First-principles data

Q: What does RPBE ΔSCF on r2SCAN+rVV10 geometries give for a surface Mo atom (bonded to O and 10 Mo, and to 2 C of the adsorbate; 1.0 Å below the adsorbate-free surface's top heavy atom) beside intact adsorbed (benzene)(1,3-cyclohexadiene)ruthenium on Mo(110), with half a layer of O in threefold hollows (2×1) (coverage 0.89 per nm²) (remark: its lab check passed, but had no case like this; partly dissociated, with a bond stretched by over 18%; at best metastable, as a reacted form is lower)?
A: The core-level Mo 3d5/2 binding energy (from the Fermi level, calibrated to one measured line) is 227.97 eV and the core-level Mo 3d5/2 binding-energy shift (relative to the substrate's own line) is 0.07 eV.

Q: What does r2SCAN give for an O atom (bonded to 3 Ga; 3.85 Å from the defect) at an O vacancy (charge 0; the missing O was bonded to 4 Ga; nearest metals Ga at 1.4 Å, Ga at 2.0 Å, Ga at 2.1 Å, Ga at 2.2 Å and Ga at 3.4 Å) in amorphous Ga2O3 (remark: such values missed their lab check; a learned potential made the glass)?
A: The quadrupole coupling C_Q of ¹⁷O is 5.70 MHz and the field-gradient asymmetry η is 0.34.

Task: estimate the rev-vdW-DF2 result for CH3OH* → CH2OH* + H* on N/Ti-terminated TiN(100).
Answer: C-H distance in the transition state (breaking bond) 1.53 Å, magnitude of the transition state's imaginary frequency (rigid slab) 778 cm-1, net Bader charge on the adsorbate in the transition state -0.16 e and zero-point correction to the forward barrier -0.15 eV

Q: What does r2SCAN give for B migration by the interstitial mechanism in OsAl [Pm-3m] (at the highest saddle for diffusion in three dimensions, B next to 4 Os and 1 Al)?
A: The Bader charge of B is -0.35 e and the Bader volume of B is 7.8 Å³.

Task: estimate the harmonic transition-state theory on r2SCAN+rVV10//rev-vdW-DF2 result for the decomposition of surface-bound Al(CH3)I2 to surface-bound AlI2 and CH3 on aluminum-terminated Al3Ta(110) (remark: the same calculation in rev-vdW-DF2 missed its lab check on barriers; the saddle has no imaginary mode on a rigid slab).
Answer: log10 of the forward rate constant in s⁻¹ (200 °C) 5.6, log10 of the forward rate constant in s⁻¹ (300 °C) 6.8, log10 of the forward rate constant in s⁻¹ (400 °C) 7.7, log10 of the backward rate constant in s⁻¹ (300 °C, per site at unit coverages) 10.9 and log10 of the reaction probability per collision from the gas (300 °C) 0.0

Q: What does r2SCAN+rVV10 give for lone silver atom on a free-standing one-layer 1T-ZrS2 membrane with one missing S atom in the top face (landing site when arriving from above) (remark: the spin state depends on the k-mesh)?
A: The Hirshfeld moment of Ag is 0.00 μB and the net spin moment is 1 μB.

Q: What does PBE0-D3(BJ)//ωB97X-D3(BJ) give for the gas-phase dissociative electron attachment e⁻ + SiCpMe2 → SiMe2⁻ + Cp (remark: not checked against measurements)?
A: The thermochemical threshold energy at 0 K is 1.61 eV.

Q: What does HSE06 on r2SCAN geometries give for the (111) coherent twin boundary in cubic ZnSe (zinc(II) selenide) [F-43m] (rotational twin, under 2% in-plane biaxial compression, one boundary per 36 Å) (remark: not checked against measurements; a shift away from the gap comes only from the repetition)?
A: The theoretical band gap narrowing is -0.001 eV, the valence band edge relative to the perfect crystal's is 0.003 eV and the conduction band edge relative to the perfect crystal's is 0.004 eV.

Q: What does HSE06 give for defect complex of an oxygen vacancy and an added nitrogen atom near the a-HfO2/a-In2O3 heterointerface (in the amorphous In2O3, 6.5 Å away from interface 1) (remark: one site in one model; a lower structure may be missing; includes a wider rearrangement of the stack; not checked against measurements)?
A: The passivation reaction energy (negative if exothermic) exchanging atoms with N2 molecules (Fermi level at mid-gap of amorphous In2O3) is -1.79 eV and the passivation reaction energy (negative if exothermic) from NH3, releasing 3/2 H2 (Fermi level at mid-gap of amorphous In2O3) is -0.67 eV.

Q: What does spin-polarized r2SCAN+rVV10 on geometries relaxed without spin give for a shorted capacitor of wurtzite Al0.67Sc0.33N (0001) between Ti-ended TiB2(0001) electrodes (8 cation planes thick, ordered alloy with zigzag chains of the rarer cation, AlB2-type TiB2 strained to fit the film, abrupt single-domain model) (remark: the same calculation in HSE06 missed its lab check; the electrode is strained by up to 6.8%; sensitive to spin)?
A: The electron barrier (interface that the polarization points away from) is 0.53 eV, the electron barrier (interface that the polarization points toward) is 1.62 eV, the hole barrier (interface that the polarization points away from) is 2.89 eV and the hole barrier (interface that the polarization points toward) is 1.80 eV.

Q: What does LAK on r2SCAN geometries give for an In atom (neighbours O at 2.08, 2.12, 2.13 and 2.22 Å; nearest metal Ga at 2.95 Å; 5.17 Å from the defect) at an O vacancy (charge +1; the missing O was bonded to 1 In, 1 Ga and 1 Zn; nearest metals Zn at 2.1 Å, In at 2.4 Å, Ga at 2.4 Å, Ga at 2.6 Å and Zn at 3.2 Å) in amorphous In-Ga-Zn oxide (In:Ga:Zn = 3:2:1) (remark: not checked against measurements; a learned potential made the glass; the isotropic part lacks core polarization; this form is never the stable one in HSE06)?
A: The isotropic ¹¹⁵In hyperfine coupling is 1099 MHz, the principal ¹¹⁵In hyperfine value (smallest in size) is 1038 MHz, the principal ¹¹⁵In hyperfine value (middle in size) is 1039 MHz and the principal ¹¹⁵In hyperfine value (largest in size) is 1220 MHz.

Q: What does r2SCAN on HSE06 geometries give for C in an interstitial position in monoclinic zirconium oxide (charge +1, spin 1/2, about C1 symmetry, nucleus: Zr with 7 O at 2.04 to 2.26 Å, 3.02 Å from the atom with the most spin) (remark: this charge is never the stable one)?
A: The quadrupole coupling eQVzz/h of ⁹¹Zr is -15.6 MHz and the net spin on the atom (in its Voronoi cell) is 0.018 electrons.

Q: What does LAK on r2SCAN geometries give for an O atom (neighbours In at 2.03 Å (which has 5 O), In at 2.09 Å (5 O), In at 2.19 Å (6 O); 2.68 Å from the defect) at an O vacancy (charge +2; the missing O was bonded to 3 In and 1 Ga; nearest metals Ga at 2.1 Å, In at 2.5 Å, In at 2.5 Å, In at 2.6 Å and Zn at 2.8 Å) in amorphous phase of In-Ga-Zn-O with 4:1:1 cation stoichiometry (remark: such values missed their lab check; a learned potential made the glass)?
A: The quadrupole coupling C_Q of ¹⁷O is 4.91 MHz and the field-gradient asymmetry η is 0.61.

Q: What does LDA give for a bilayer of H-WSTe (Te-W-S from the bottom) on WSe2 in AbA BcB stacking (stacking sequence read from the bottom up, capital letters denote anions, lattice-matched by strain) (remark: not checked against measurements)?
A: The valence band maximum relative to the vacuum above is -6.038 eV and the conduction band minimum relative to the vacuum above is -5.086 eV.

Task: estimate the DLPNO-CCSD(T)/CBS//B3LYP-D4 plus ωB97M-V/SMD solvation result for Si–C scission (cluster: SiF3-CH3, model for: low-k OSG, etchant: aq. OH⁻) (explicit solvation by 4 further H2O, 1 mol dm⁻³ etchant, by an associative mechanism) (remark: this method missed its lab check).
Answer: Gibbs energy of the reactant complex relative to the separated reactants (25 °C) 36.7 kJ/mol, Gibbs energy of the first intermediate relative to the separated reactants (adduct, 25 °C) -40.4 kJ/mol, Gibbs energy of the second transition state relative to the separated reactants (Si-O forms, 25 °C) 5.2 kJ/mol, Gibbs energy of the second intermediate relative to the separated reactants (adduct, 25 °C) 3.5 kJ/mol, Gibbs energy of the third transition state relative to the separated reactants (Si-C breaks and H transfer, 25 °C) 105.3 kJ/mol and Gibbs energy of the product complex relative to the separated reactants (25 °C) -151.5 kJ/mol

Q: What does G0W0 from r2SCAN + r2SCAN relaxation energies give for interstitial Al in MgO [Fm-3m] (remark: a lower state may be missing; the host's gap may be too narrow; not converged with the cell's size; not checked against measurements)?
A: The transition level above valence band (+2/+1) is 5.56 eV.

Task: estimate the CCSD(T)//ωB97X-D3(BJ) result for the reaction GaH3(PH3)(g) + e⁻ → GaH3(g) + PH3⁺(g) + 2e⁻ (remark: not checked against measurements).
Answer: thermochemical threshold energy at 0 K 10.27 eV

Task: estimate the r2SCAN+rVV10 result for an unsupported 5-cation-layer (111) slab cleaved from ferroelectric o-Hf0.5Zr0.5O2 (Pca21) (clean slab, biaxial strain of +3%, polar axis along c, alternating Hf/Zr layers) (remark: not checked against measurements; the k-mesh can miss a band edge).
Answer: electron affinity (from the bulk band edge, polarization's positive face) 2.37 eV and electron affinity (from the bulk band edge, polarization's negative face) 2.90 eV

Q: What does r2SCAN give for Ag diffusion by exchange with a vacancy in trigonal Ta2C (ditantalum carbide) [P-3m1] (on the Ta sublattice, in a pair with one Ta vacancy)?
A: The Bader charge of Ag (at the transition state) is -0.52 e, the magnetic moment of Ag (at the transition state) is 0.0 μB, the relaxation volume (at the transition state) is -2.2 Å³, the shortest Ag-C distance (at the transition state) is 2.42 Å and the shortest Ag-Ta distance (at the transition state) is 2.90 Å.

Task: estimate the r2SCAN+rVV10//rev-vdW-DF2 result for CCHCHCHCO adsorbed on the Rh(111) surface (remark: the same calculation in rev-vdW-DF2 missed its lab check; the slab's lower magnetic state isn't used).
Answer: formation energy (against CH4(g), H2O(g) and H2(g)) 5.46 eV

Q: What does HSE06 give for Au in an interstitial position in alpha-aluminium oxide (total magnetic moment 0 μB for q = +1 and 1 μB for q = 0, metastable configuration at q = +1) (remark: one charge is never the lowest (negative U); such barriers missed their lab check, and real ones can be far lower)?
A: The Marcus capture barrier (electron capture at charge +1) is 0.24 eV.

Q: What does DD-PBE0 on HSE06 geometries give for a complex of a B atom occupying a Si lattice site and a Sn atom occupying a Si lattice site in low quartz (silicon dioxide) (charge 0, spin 1/2, about C1 symmetry, nucleus: B with 4 O at 1.40 to 1.50 Å, part of the defect, 1.5 Å from the atom with the most spin)?
A: The isotropic ¹¹B hyperfine coupling a is -23.0 MHz, the axial ¹¹B hyperfine coupling b (A∥ = a + 2b) is -2.60 MHz, the quadrupole coupling eQVzz/h of ¹¹B is 1.28 MHz and the net spin on the atom (in its Voronoi cell) is -0.020 electrons.

Task: estimate the ωB97M-V//ωB97X-D3(BJ) result for gas-phase fragmentation of the WCl4Br⁻ anion to Br⁻ and neutral WCl4 (remark: not checked against measurements).
Answer: dissociation energy at 0 K 2.33 eV

Q: What does HSE06 give for P on S's site beside a vacancy of S across the layer in free-standing monolayer 2H-MoS2 (remark: not checked against measurements)?
A: The formation energy when neutral (from black P and α-S) is 4.75 eV.